Computed values

formula & space group & method & result \\
\hline
Sc3AgGa & Cmcm & r2SCAN & elastic constant C44 57.5 GPa; elastic constant C55 28.8 GPa; elastic constant C66 57.2 GPa \\
AgC2S2O6F6 & P-1 & r²SCAN+rVV10 & elastic constant C11 41.5 GPa; elastic constant C12 9.3 GPa; elastic constant C13 9.4 GPa; elastic constant C22 22.5 GPa; elastic constant C23 10.8 GPa; elastic constant C33 38.8 GPa \\
Ca3Ni6PdB2 & R-3m & r2SCAN & elastic constant C11 199 GPa; elastic constant C12 73.6 GPa; elastic constant C13 68.1 GPa; elastic constant C33 209 GPa; elastic constant C44 46.6 GPa; elastic constant C14 7.8 GPa \\
C5H3CuIN3S & P2_1/c & r²SCAN+rVV10 & elastic constant C44 6.7 GPa; elastic constant C55 12.3 GPa; elastic constant C66 5.8 GPa; elastic constant C15 -10.4 GPa; elastic constant C25 -10.3 GPa; elastic constant C35 -6.0 GPa \\
CsAuPSe2S & C2/m & r²SCAN+rVV10 & elastic constant C44 3.3 GPa; elastic constant C55 5.0 GPa; elastic constant C66 9.8 GPa; elastic constant C15 -0.1 GPa; elastic constant C25 0.7 GPa; elastic constant C35 -9.2 GPa \\
SrZn2P2 & I4/mmm & r2SCAN & elastic constant C11 157 GPa; elastic constant C12 15.0 GPa; elastic constant C13 26.9 GPa; elastic constant C33 119 GPa; elastic constant C44 7.1 GPa; elastic constant C66 20.0 GPa \\
Y6Pt2Al & Immm & r2SCAN & elastic constant C11 112 GPa; elastic constant C12 44.0 GPa; elastic constant C13 54.6 GPa; elastic constant C22 101 GPa; elastic constant C23 39.7 GPa; elastic constant C33 112 GPa \\
Mg2Hg & Pnma & r2SCAN & elastic constant C11 64.2 GPa; elastic constant C12 40.1 GPa; elastic constant C13 33.7 GPa; elastic constant C22 97.8 GPa; elastic constant C23 41.1 GPa; elastic constant C33 84.7 GPa \\
URuB4 & Cmmm & r2SCAN & elastic constant C44 224 GPa; elastic constant C55 163 GPa; elastic constant C66 193 GPa \\
CaLa3Fe4O12 & Pm & r²SCAN+U & elastic constant C46 -3.4 GPa \\
Ca2AgBiS4 & Fmm2 & r2SCAN & elastic constant C44 21.9 GPa; elastic constant C55 34.7 GPa; elastic constant C66 23.5 GPa \\
Ce2Ge3O9 & P-1 & r²SCAN+U & elastic constant C44 72.3 GPa; elastic constant C55 63.6 GPa; elastic constant C66 65.8 GPa; elastic constant C14 -6.7 GPa; elastic constant C15 0.2 GPa; elastic constant C16 7.9 GPa \\
YCr2Si2C & P4/mmm & r2SCAN & elastic constant C11 338 GPa; elastic constant C12 116 GPa; elastic constant C13 68.9 GPa; elastic constant C33 240 GPa; elastic constant C44 97.8 GPa; elastic constant C66 119 GPa \\
Sc2Pd2Ga & C2/c & r2SCAN & elastic constant C11 170 GPa; elastic constant C12 102 GPa; elastic constant C13 78.7 GPa; elastic constant C22 122 GPa; elastic constant C23 111 GPa; elastic constant C33 156 GPa \\
Sc8Ga2Bi & C2/m & r2SCAN & elastic constant C46 8.0 GPa \\
SrCa2SnSe4 & P2/m & r²SCAN+rVV10 & elastic constant C11 90.1 GPa; elastic constant C12 26.8 GPa; elastic constant C13 38.5 GPa; elastic constant C22 91.6 GPa; elastic constant C23 36.5 GPa; elastic constant C33 84.3 GPa \\